First-principles data

Formula	Case	Theory	Remark	Highest harmonic vibrational frequency of H [cm⁻¹]	Bader charge of the hydrogen atom [e]
oxygen vacancy containing a single hydrogen atom, low-density amorphous InGaZnO<sub>4</sub>, 5.24 g/cc	charge -1, with H bonded to Zn at 1.59 Å, Zn at 1.65 Å, and 2.55 Å from the nearest O	r²SCAN	a learned potential made the glass; this method's wavenumbers just missed their lab check	1756	-0.42